crystal & system & functional & remark & change from r2SCAN in the barrier to migrate 10 Å from its lowest site [eV] \\
\hline
an extra Li atom in amorphous TeO2 & charge +1, mean over cells & RPA on r²SCAN's orbitals & not checked against measurements; a learned potential made the glass; from 1 of 2 cells & 0.06 \\